First-principles data

r²SCAN+rVV10 run on ZnBeSi₂P₄ [No. 82], substitutional Bi impurity at the Zn site, 1 in 5 (remark: doubtful: it includes the strain energy of another functional's geometry) finished: substitution energy = 3.98 eV
r2SCAN run on Ru₅Ni intermetallic [No. 155], (101̄0) face, 8.0 Å film finished: surface energy = 3.35 J/m²
r2SCAN run on rubidium platinum sulfide (Rb₂Pt₃S₄) [No. 69], (110) face, 8.3 Å film finished: mean distance to the nearest neighbour = 2.547 Å, distance between the film's outermost nuclei = 6.768 Å, shortest distance between two atoms = 2.259 Å
r2SCAN run on ordered Cs₀.₅Rb₀.₅Li₂Sb [No. 25], neutral Sb monovacancy (site 2 of 2), 32-atom cell (remark: doubtful: the moment doesn't fit the electron count, so bands are partly filled on this k-mesh) finished: net spin moment of the cell = 0.750 μB, largest spin moment on one atom = 0.043 μB